According to LC-ωPBE-D3(BJ)/SMD//B3LYP-D4, the aqueous oxidation of the Si-H bond of Si(SiH3)F2-H (a cluster model of silicon) by H2O2 with NH3 (1 mol dm⁻³ preassociated etchant, 3 further water molecules treated explicitly, oxidation in more than one elementary step) (remark: this method missed its lab check; the change with temperature is unreliable) has a base-10 logarithm of the per-bond Eyring rate in s⁻¹ at 80 °C and a pre-associated etchant concentration of 1 mol L⁻¹ of -1.7.
At the DLPNO-CCSD(T)/CBS//B3LYP-D4 plus ωB97M-V/SMD solvation level, the aqueous oxidation of the Si-B bond of SiH2(OH)-BH3⁻ (a cluster model of boron-doped silicon) by ClO⁻ (3 further explicit waters, etchant at 1 mol/L, one-step oxidation) (remark: this method missed its lab check; the change with temperature is unreliable; continuum solvation is poor at so high a charge; only the oxidant's O transfer was searched, and its Cl transfer may be much faster) shows a log10 of the Eyring rate constant per bond (s⁻¹) at 80 °C and 1 M etchant of -0.5.
At the ωB97M-V/C-PCM//B3LYP-D4 level, the aqueous cleavage of the Si-C bond of Si(OH)3-CH3 (a cluster model of a low-k organosilicate) by OH⁻ (2 further explicit waters, etchant at 1 mol/L, associative path) (remark: this method missed its lab check; the change with temperature is unreliable; B3LYP-D4 and ωB97M-V disagree, so the saddle may be misplaced) shows a log10 of the Eyring rate constant per bond (s⁻¹) at 80 °C and 1 M etchant of -4.4.
At the PBE0-D3(BJ)/SMD//B3LYP-D4 level, the aqueous-phase reaction of OH⁻ with GeH2(GeH3)-GeH3 (Ge cluster model) that breaks the Ge-Ge bond (direct reaction in 1 M etchant without forming an adduct, 6 extra explicit solvent waters) (remark: this method missed its lab check; the change with temperature is unreliable; ωB97M-V's barriers for Ge and SiGe are far above those from measured etch rates) shows a log10 of the Eyring rate constant per bond (s⁻¹) at 80 °C and 1 M etchant of -3.9.
According to r²SCAN-D4/SMD//B3LYP-D4, GeH3-SiH3 + NH4⁺/F⁻ (aqueous Ge–Si cleavage, SiGe cluster model) (direct reaction with 1 M pre-associated etchant without forming an adduct, 3 extra explicit solvent waters) (remark: this method missed its lab check; the change with temperature is unreliable; rough, as its top isn't a saddle; ωB97M-V's barriers for Ge and SiGe are far above those from measured etch rates) has a base-10 logarithm of the per-bond Eyring rate in s⁻¹ at 80 °C and a pre-associated etchant concentration of 1 mol L⁻¹ of -13.5.
According to r²SCAN-D4/SMD//B3LYP-D4, the aqueous cleavage of the Si-N bond of Si(SiH3)2(NH2)-NHSiH3 (a cluster model of silicon-rich nitride) by F⁻ (3 further explicit waters, etchant at 1 mol/L, associative path) (remark: this method missed its lab check; the change with temperature is unreliable; rough, as its top isn't a saddle; ωB97M-V's Si-N barriers are far below those from measured etch rates) has a log10 of the Eyring rate constant per bond (s⁻¹) at 80 °C and 1 M etchant of 0.8.
At the ωB97M-V/C-PCM//B3LYP-D4 level, the aqueous reaction in which the ClO⁻ anion oxidizes the germanium–silicon bond of the SiGe model cluster GeH(SiH3)(OH)-SiH3 (stepwise oxidation mechanism, 3 additional explicit waters, etchant concentration 1 mol/L) (remark: this method missed its lab check; the change with temperature is unreliable; only the oxidant's O transfer was searched, and its Cl transfer may be much faster; ωB97M-V's barriers for Ge and SiGe are far above those from measured etch rates) shows a log10 of the Eyring rate constant per bond (s⁻¹) at 80 °C and 1 M etchant of 5.7.
According to PBE0-D3(BJ)/SMD//B3LYP-D4, the aqueous cleavage of the Si-H bond of SiH-H on an edge of a ten-atom cage cut from silicon and capped with H, as on a (100) face (a cluster model of silicon) by acid hydrolysis with H3O⁺ (direct reaction in 1 M etchant without forming an adduct, 3 extra explicit solvent waters) (remark: this method missed its lab check; the change with temperature is unreliable; probably too high, as the hydronium must stay beside the bond) has a log10 of the Eyring rate constant per bond (s⁻¹) at 80 °C and 1 M etchant of -7.8 and a log10 of the Eyring rate constant per bond (s⁻¹) at 160 °C and 1 M etchant of -5.7.
At the PBE0-D3(BJ)/SMD//B3LYP-D4 level, Si–H oxidation in Si(SiH3)3–H (Si cluster model) by HOCl(aq) (concerted oxidation with 3 additional explicit waters, etchant concentration 1 mol L⁻¹) (remark: this method missed its lab check; only the oxidant's O transfer was searched, and its Cl transfer may be much faster) shows a log10 of the Eyring rate constant per bond (s⁻¹) at 25 °C and 1 M etchant of -7.1.
According to LC-ωPBE-D3(BJ)/SMD//B3LYP-D4, Hf–O bond cleavage in Hf(OH)3-OHf(OH)3 (a cluster model of HfO2) by H3PO4 in aqueous solution (4 added explicit waters, c(etchant) = 1 mol/L, via initial addition of the new group to the metal) (remark: this method missed its lab check; the change with temperature is unreliable; the metal has fewer neighbors than in many solids, so may react far more easily than its film; the metal may hold too few waters; ωB97M-V's barriers on metals are below measured ones; forms with a further bridge, which can be much lower, were left out) has a log10 of the Eyring rate constant per bond (s⁻¹) at 80 °C and 1 M etchant of 5.2 and a log10 of the Eyring rate constant per bond (s⁻¹) at 160 °C and 1 M etchant of 6.7.
At the ωB97M-V/C-PCM//B3LYP-D4 level, Si(C2H5)(CH3)2-OSiH3 (cluster model of a silylated oxide or low-k film) undergoing Si-O bond cleavage by F⁻ in water (associative pathway, 3 additional explicit waters, etchant concentration 1 mol/L) (remark: this method missed its lab check; the change with temperature is unreliable) shows a log10 of the Eyring rate constant per bond (s⁻¹) at 80 °C and 1 M etchant of -1.9.
At the r²SCAN-D4/SMD//B3LYP-D4 level, the aqueous reaction Si(CH3)(OH)2-OSiH3 + H2O (Si–O cleavage, low-k organosilicate cluster model) (associative route in pure H₂O, 6 explicit waters in addition to the reactants) (remark: this method missed its lab check; the change with temperature is unreliable) shows a log10 k (Eyring, per bond, k in s⁻¹, 80 °C, pure water) of -1.6 and a log10 k (Eyring, per bond, k in s⁻¹, 160 °C, pure water) of -0.9.
At the PBE0-D3(BJ)/SMD//B3LYP-D4 level, the aqueous cleavage of the Si-O bond of Si(CH=CH2)(CH3)2-OSiH3 (a cluster model of a silylated oxide or low-k film) by HF with H3O⁺ (direct reaction with 1 M pre-associated etchant without forming an adduct, 3 extra explicit solvent waters) (remark: this method missed its lab check; the change with temperature is unreliable) shows a base-10 logarithm of the per-bond Eyring rate in s⁻¹ at 80 °C and a pre-associated etchant concentration of 1 mol L⁻¹ of -1.2.
According to LC-ωPBE-D3(BJ)/SMD//B3LYP-D4, In-O bond breaking by H2O in the water-solvated InF2(H2O)-OIn(OH)2(H2O) cluster model of In2O3 (hydrolytic cleavage in neat water with 3 additional explicit waters) (remark: this method missed its lab check; the change with temperature is unreliable; the metal has fewer neighbors than in many solids, so may react far more easily than its film; the metal may hold too few waters; ωB97M-V's barriers on metals are below measured ones; forms with a further bridge, which can be much lower, were left out) has a log10 k (Eyring, per bond, k in s⁻¹, 80 °C, pure water) of 6.5 and a log10 k (Eyring, per bond, k in s⁻¹, 160 °C, pure water) of 7.5.
According to r²SCAN-D4/SMD//B3LYP-D4, the Ti–N hydrolysis step in wet etching of surface-oxidized titanium nitride by aqueous acid (H3O⁺ on the TiF3-NHTi(OH)3 cluster) (hydrolytic pathway, 1 M etchant, 3 added explicit waters) (remark: this method missed its lab check; the change with temperature is unreliable; the metal has fewer neighbors than in many solids, so may react far more easily than its film; the metal may hold too few waters; ωB97M-V's barriers on metals are below measured ones; forms with a further bridge, which can be much lower, were left out) has a log10 of the Eyring rate constant per bond (s⁻¹) at 80 °C and 1 M etchant of 8.2 and a log10 of the Eyring rate constant per bond (s⁻¹) at 160 °C and 1 M etchant of 9.1.
According to r²SCAN-D4/SMD//B3LYP-D4, the aqueous cleavage of the Si-Ge bond of SiH(GeH3)(OH)-GeH3 (a cluster model of SiGe) by HF with H3O⁺ (3 further explicit waters, etchant at 1 mol/L, its parts already together, associative path) (remark: this method missed its lab check; the change with temperature is unreliable; ωB97M-V's barriers for Ge and SiGe are far above those from measured etch rates) has a base-10 logarithm of the per-bond Eyring rate in s⁻¹ at 80 °C and a pre-associated etchant concentration of 1 mol L⁻¹ of -2.5.
At the LC-ωPBE-D3(BJ)/SMD//B3LYP-D4 level, hydrolytic Si–N scission mediated by aqueous H3PO4 in a Si(NH2)(OH)2-NHSiH3 cluster representing silicon nitride (associative pathway, 3 additional explicit waters, etchant concentration 1 mol/L) (remark: this method missed its lab check; the change with temperature is unreliable; another of the molecules may react from a side branch more easily; ωB97M-V's Si-N barriers are far below those from measured etch rates) shows a log10 of the Eyring rate constant per bond (s⁻¹) at 80 °C and 1 M etchant of 7.6 and a log10 of the Eyring rate constant per bond (s⁻¹) at 160 °C and 1 M etchant of 7.6.
At the ωB97M-V/C-PCM//B3LYP-D4 level, the aqueous cleavage of the Ti-O bond of Ti(OH)F2-OTi(OH)3 (a cluster model of TiO2) by HCl (3 further explicit waters, etchant at 1 mol/L, its parts already together, a path on which the metal first binds the new group) (remark: this method missed its lab check; the change with temperature is unreliable; the vibrations don't confirm a saddle; the metal has fewer neighbors than in many solids, so may react far more easily than its film; the metal may hold too few waters; ωB97M-V's barriers on metals are below measured ones; forms with a further bridge, which can be much lower, were left out) shows a base-10 logarithm of the per-bond Eyring rate in s⁻¹ at 80 °C and a pre-associated etchant concentration of 1 mol L⁻¹ of 4.5.
According to ωB97M-V/C-PCM//B3LYP-D4, Si–As bond cleavage in SiF3–AsH2 (cluster model of As-doped Si) by aqueous OH⁻ (associative pathway, 3 additional explicit waters, etchant concentration 1 mol/L) (remark: this method missed its lab check; the change with temperature is unreliable) has a log10 of the Eyring rate constant per bond (s⁻¹) at 80 °C and 1 M etchant of 4.3.
According to LC-ωPBE-D3(BJ)/SMD//B3LYP-D4, the oxidation of the Si-Si linkage in Si(SiH3)3-SiH3 (a molecular model of silicon) in aqueous media with H2SO5 as the oxidant (1 mol dm⁻³ preassociated etchant, 3 further water molecules treated explicitly, oxidation in one elementary step) (remark: this method missed its lab check; the change with temperature is unreliable) has a base-10 logarithm of the per-bond Eyring rate in s⁻¹ at 80 °C and a pre-associated etchant concentration of 1 mol L⁻¹ of -10.4 and a base-10 logarithm of the per-bond Eyring rate in s⁻¹ at 130 °C and a pre-associated etchant concentration of 1 mol L⁻¹ of -8.7.
According to ωB97M-V/C-PCM//B3LYP-D4, the aqueous cleavage of the Si-O bond of Si(NH2)(OH)2-OSiH3 (a cluster model of silicon oxynitride) by HO2⁻ (keeping its O-O bond) (associative pathway, 3 additional explicit waters, etchant concentration 1 mol/L) (remark: this method missed its lab check; the change with temperature is unreliable) has a log10 of the Eyring rate constant per bond (s⁻¹) at 80 °C and 1 M etchant of 5.5.
At the r²SCAN-D4/SMD//B3LYP-D4 level, the wet-etch step in which aqueous HF2⁻ breaks the Al-O bond of the Al2O3 cluster model AlF2(H2O)-OAl(OH)2(H2O) (3 added explicit waters, c(etchant) = 1 mol/L, via initial addition of the new group to the metal) (remark: this method missed its lab check; the change with temperature is unreliable; the metal has fewer neighbors than in many solids, so may react far more easily than its film; the metal may hold too few waters; ωB97M-V's barriers on metals are below measured ones; forms with a further bridge, which can be much lower, were left out) shows a log10 of the Eyring rate constant per bond (s⁻¹) at 80 °C and 1 M etchant of 7.7.
According to ωB97M-V/C-PCM//B3LYP-D4, the aqueous oxidation of the Ge-Ge bond of GeH2(OH)-GeH3 (a cluster model of germanium) by H2SO5 (3 further explicit waters, etchant at 1 mol/L, its parts already together, multistep oxidation) (remark: this method missed its lab check; the change with temperature is unreliable; B3LYP-D4 and ωB97M-V disagree, so the saddle may be misplaced; probably too high, as this functional overestimates saddles with a long O-O bond; ωB97M-V's barriers for Ge and SiGe are far above those from measured etch rates) has a base-10 logarithm of the per-bond Eyring rate in s⁻¹ at 80 °C and a pre-associated etchant concentration of 1 mol L⁻¹ of -7.9 and a base-10 logarithm of the per-bond Eyring rate in s⁻¹ at 130 °C and a pre-associated etchant concentration of 1 mol L⁻¹ of -6.3.
At the LC-ωPBE-D3(BJ)/SMD//B3LYP-D4 level, the aqueous-phase water attack that breaks the Si-O bond of the Si oxynitride model cluster Si(OH)3-OSi(NH2)3 (associative route in pure H₂O, 3 explicit waters in addition to the reactants) (remark: this method missed its lab check; the change with temperature is unreliable) shows a log10 k (Eyring, per bond, k in s⁻¹, 80 °C, pure water) of 0.6 and a log10 k (Eyring, per bond, k in s⁻¹, 160 °C, pure water) of 0.9.